Computed values

compound & case & functional & remark & result \\
\hline
non-crystalline Al$_2$O$_3$ with 7.2 surface OH groups per square nanometer & (1-ethyl-1,4-cyclohexadiene)(ethylbenzene)ruthenium adsorbed, 10 Pa gas pressure, 1.11 nm² cell & transition-state theory on optB88-vdW//r2SCAN+rVV10 & not checked against measurements; one patch of a glass that a learned potential made; the slab has a lower form & log10 of the equilibrium fractional coverage by the intact molecule, ignoring reactions (250 °C) -1.9 \\
amorphous InGaZnO$_4$ quenched at 270 K/ps & O atom (bonded to 1 In, 1 Ga and 1 Zn; to 2 In, 1 Ga and 1 Zn without the defect; 3.84 Å from the defect) at an O vacancy holding two H (charge 0; as two H on metals; the missing O was bonded to 2 Ga and 1 Zn; nearest metals Zn at 1.8 Å, Ga at 2.0 Å, Ga at 2.2 Å, In at 3.6 Å and Zn at 3.7 Å) & r2SCAN & such values missed their lab check; a learned potential made the glass; includes a lasting rearrangement of the glass; the sign means little, as η is near 1 & quadrupole coupling C_Q of ¹⁷O -2.65 MHz; field-gradient asymmetry η 0.92 \\